DFT results

SiO2 (space group Cc), substitutional Ag impurity at the Si site (site 2 of 2), on 1 of 12 sublattice sites | HISS (remark: doubtful: the cell isn't fully relaxed) | calculated maximum bandgap in the neighbourhood of the Fermi energy: 4.324 eV | calculated energy gap between occupied and unoccupied states: 2.356 eV | total magnetization of the cell: 3 μ_B | maximum atom-resolved spin moment: 0.795 μ_B; vs experiment: undoped SiO2 (amorphous, fused silica): band gap 9.0 eV (298 K)